First-principles data

crystal & case & theory & remark & increase in Gibbs energy at 25 °C across the pair of points setting the barrier in ωB97M-V [kJ/mol] \\
\hline
the aqueous cleavage of the Sn-O bond of Sn(CH3)(OH)2-OSn(OH)2CH3 (a cluster model of a tin-oxo resist) by water (helped by NH3) & 3 further explicit waters, etchant at 1 mol/L, hydrolysis & B3LYP-D4/C-PCM & this method missed its lab check; rough, as its top isn't a saddle; the metal has fewer neighbors than in many solids, so may react far more easily than its film; the metal may hold too few waters; ωB97M-V's barriers on metals are below measured ones; forms with a further bridge, which can be much lower, were left out & 23.2 \\
aqueous reaction of HCl with the Ga-silicate model cluster [Ga(OH)$_{3}$-OSi(OH)$_{3}$]⁻ to break the Ga-O bond & explicit solvation by 3 extra waters, 1 molar etchant in preassociated form, bond from metal to entering group formed first & B3LYP-D4/C-PCM & this method missed its lab check; the metal has fewer neighbors than in many solids, so may react far more easily than its film; the metal may hold too few waters; ωB97M-V's barriers on metals are below measured ones; forms with a further bridge, which can be much lower, were left out & 48.4 \\
aqueous H$_{2}$O$_{2}$ oxidation of the Si–H bond in the SiGe model cluster Si(GeH$_{3}$)$_{2}$(SiH$_{3}$)–H & 3 extra explicit H2O, [etchant] = 1 M, multistep oxidation pathway & B3LYP-D4/C-PCM & this method missed its lab check & 136.5 \\
reaction of HF with GeCl(OH)$_{2}$–OGeH$_{3}$ (model compound for GeO$_{2}$) that cleaves the Ge–O linkage in aqueous solution & associative pathway, 3 additional explicit waters, etchant concentration 1 mol/L & B3LYP-D4/C-PCM & this method missed its lab check & 30.8 \\
cleavage of the Si–O bond in Si(CH$_{3}$)$_{2}$(OH)-OSi(OH)$_{3}$, a molecular model of low-k organosilicate glass, by aqueous H$_{3}$PO$_{4}$ & with 3 extra water molecules treated explicitly, 1 mol L⁻¹ etchant, direct pathway involving no adduct & B3LYP-D4/C-PCM & this method missed its lab check & 101.0 \\
the aqueous cleavage of the Ge-O bond of Ge(OH)F2-OGe(OH)3 (a cluster model of GeO2) by acid hydrolysis with H3O⁺ & 3 further explicit waters, etchant at 1 mol/L, associative path & B3LYP-D4/C-PCM & this method missed its lab check; probably too high, as the hydronium must stay beside the bond & 44.2 \\
H$_{3}$PO$_{4}$-facilitated water attack on cluster-modeled SiO$_{2}$ (Si(OH)F$_{2}$-OSi(OH)$_{3}$) with Si-O bond rupture in an aqueous medium & associative pathway, 3 additional explicit waters, etchant concentration 1 mol/L & B3LYP-D4/C-PCM & this method missed its lab check & 42.7 \\
rupture of the Si–N bond of Si(OH)$_{3}$-N(SiH$_{3}$)$_{2}$ (a model cluster for silicon nitride) by a water molecule with the aid of the F⁻ anion in aqueous solution & with 3 extra water molecules treated explicitly, 1 mol L⁻¹ etchant, direct pathway involving no adduct & B3LYP-D4/C-PCM & this method missed its lab check; ωB97M-V's Si-N barriers are far below those from measured etch rates & 104.5 \\